Calculated properties

| Compound | Space group | Functional | D_calc [g/cm³] | Energy above the convex hull of competing phases [meV atom⁻¹] | Atomization energy per atom [eV per atom] |
|---|---|---|---|---|---|
| monoclinic TeS₇ | Cm | DFT (r2SCAN) | 2.32 | 28 | 2.84 |